Calculated properties

DFT (r2SCAN) run on cubic Zn4SeS3 [P-43m, no. 215], Bi substituting for Zn, ordered alloy finished: dNN(Bi–S) at q = 0 = 2.67 Å, displacement of Bi from the lattice site in charge state 0 = 0.61 Å, dNN(Bi–S) at q = -1 = 2.71 Å, displacement of Bi from the lattice site in charge state -1 = 0.73 Å
DFT (r2SCAN) run on zincblende CdS [F-43m, no. 216], Bi substituting for S finished: dNN(Bi–S) at q = +5 = 2.57 Å, displacement of Bi from the lattice site in charge state +5 = 1.93 Å, dNN(Bi–S) at q = +3 = 2.66 Å, displacement of Bi from the lattice site in charge state +3 = 1.43 Å, dNN(Bi–Cd) at q = +1 = 2.83 Å, displacement of Bi from the lattice site in charge state +1 = 0.02 Å